Ca3SeSiC2 in Cmmm by SevenNet-l3i5 (machine-learned potential) (remark: doubtful: the cell and its end members may not have kept one structure) => mixing enthalpy with respect to Cmmm Ca3SeC3 and Cmmm Ca3SeSi3 307.4 meV atom⁻¹
Ca3SeSi2C in Cmmm by PBEsol (remark: doubtful: the cell and its end members may not have kept one structure) => mixing enthalpy with respect to Cmmm Ca3SeC3 and Cmmm Ca3SeSi3 12.25 meV atom⁻¹